Calculated properties

With r²SCAN, we obtain for CsAu₃Ga₂ (space group Pnma) an unscreened Drude plasma energy of 2.98 eV, a minimum unscreened plasma energy over polarizations of 1.98 eV, a plasmonic quality factor −ε1/ε2 at 633 nm of 0.12, a solar energy absorption of an opaque layer of 42 %, a daylight transmission at 10 nm thickness of 28 % and a hyperbolic bandwidth of 0.00 eV.
Calculations on LiAg2PS4 (space group I-4) with HSE yield a computed band-gap energy of 2.87 eV.
Calculations on LaAsTe (space group Pnma) with r2SCAN+rVV10 yield a Bader volume averaged over La sites of 21.9 Å^3, a Bader volume averaged over As sites of 26.3 Å^3 and a Bader volume averaged over Te sites of 37.2 Å^3.
With r²SCAN, we obtain for LaRh₂GaAs (space group P4/nmm) a ρλ product along the least favorable axis of 17.0 ×10⁻¹⁶ Ω m².
With r²SCAN, we obtain for HfZr₆Al (space group P4/mmm) an Al quadrupolar coupling constant CQ (absolute value) of 2.96 MHz and a highest-frequency Al NQR line of 0.887 MHz.
Calculations on C₈H₁₆Cl₂CuHg₂N₈ (space group P1̄) with HSE yield a computed smallest valence-to-conduction band separation at the same k-point of 4.41 eV and a computed band gap with SOC of 3.90 eV.
Calculations on LiAcOBr₂ (space group P4/nmm) with r²SCAN yield a CBM effective mass of 0.68 mₑ.
Calculations on Mg₃Pd₄ (space group R3̄) with r²SCAN yield a hyperbolic bandwidth of 0.00 eV and an average interband dielectric loss factor ε″ over the 800–2500 nm band of 37.
Calculations on SrPb3Se4 (space group I4/mmm) with r2SCAN+rVV10 yield an n-type DOS effective mass of 0.33 mₑ, an effective DOS Nc (T = 300 K) of 4.8e+18 cm^-3, a CB1–CB2 separation of 0.06 eV, a valence-band hole effective mass of 0.17 mₑ, a mh* (DOS) of 0.25 mₑ and a VB effective density of states at room temperature of 3.1e+18 cm^-3.
Calculations on Tl₂CmP₂S₇ (space group C2/m) with r2SCAN+rVV10 yield a cell volume per atom of 24.9 Å^3/atom.
Calculations on Na5At4Cl (space group I4/mmm) with r2SCAN shifted to the HSE06 gap + SOC yield a computed E_onset − Eg of 0.08 eV, an optical absorption edge at 10 μm⁻¹ (direct transitions only) of 4.31 eV, an absorption coefficient at 589 nm from direct transitions of 0.00 per μm and a photovoltaic efficiency limit of a 0.5 μm film from direct optical transitions of 7.9 %.
With r2SCAN+U, we obtain for Sr₃Ni₂O₆ (space group R3̄c) an n-type DOS effective mass of 12 mₑ, an effective DOS Nc (T = 300 K) of 9.9e+20 cm^-3, an E(next same-spin CB) − E(lowest CB) of 0.00 eV, an energy distance to the bottom of the conduction band of opposite spin of 0.07 eV, a valence-band hole effective mass of 3.4 mₑ and a mh* (DOS) of 7.1 mₑ.